Calculated properties

Calculations on Pt1 S2 Se2 Zr1 in P-3m1, No. 164 with rev-vdW-DF2 (remark: without LO-TO splitting) yield a highest zone-center phonon frequency of 322 cm⁻¹. With PBE, we obtain for LiHTa2O6 in R3 (at 5 GPa) a volume of 9.6 Å³ per atom.